Simulation summary

1. Ge(100)-2×1 with the dangling bond of every dimer atom saturated by one H, etch step (*Ge)2GeBr2 + HBr(g) → (*Ge)GeBr3 + *GeH (HBr breaking the Ge-Ge back bond; once the site has reacted with 1 HBr), 1.28 nm² cell: r²SCAN+rVV10 bond length d_Ge–Br in the product for the bond formed in the reaction 2.35 angstrom, bond length d_Ge–H in the product for the bond formed in the reaction 1.54 angstrom